We ran WC on Ca2Zn2SO3 (space group Pmm2) and found that its directionally averaged hole effective mass (harmonic mean) is 0.477 m_e.
When the V_{Ta}[0] defect in AuFe4Ta (space group F-43m) (relative to the pure elements, supercell of 24 atoms) is calculated with DFT-r2SCAN, the ΔEf is 2.6 eV.